Crystal  Symmetry  System  Theory  Result
URb₂S₄  I4/mmm  Li at an interstitial site  the study of a defect (r2SCAN+rVV10, against HSE06's band edges)  defect formation energy (DFE) with E_F at the center of the band gap, under defect-favoring growth conditions 0.55 eV; energy to form the interstitial from its elemental reservoir at a mid-gap Fermi level -1.67 eV
Cd₄TeS₃  P-43m  -  HSE06+D3  E_f -0.64 eV atom⁻¹